First-principles data

| crystal | symmetry | method | remark | heat of formation [eV/atom] |
|---|---|---|---|---|
| ordered TiPtSi0.5Ge0.5 | P-4m2 | PBEsol | - | -0.9 |
| AlNO4 | I-4 | PBE | doubtful: it includes the strain energy of another functional's geometry | -1.0 |
| NiCo2RuSi8 | R3m | SevenNet-l3i5 (machine-learned potential) | - | -0.4 |
| ordered Mg0.25Cd0.5Zn0.25Se | Amm2 | PBEsol | - | -0.7 |
| ordered Sn0.5Ge0.5Bi2Te4 | C2/m | RPBE | doubtful: it includes the strain energy of another functional's geometry | -0.2 |
| GaSc2Y2N5 | I4/mmm | PET-MAD-S 1.6 (machine-learned potential) | - | -1.6 |
| Ni3Cu3Sb2 | Pmm2 | r2SCAN+rVV10 | doubtful: it includes the strain energy of another functional's geometry | 0.0 |
| InB3Sb4 | R3m | r2SCAN | - | 0.4 |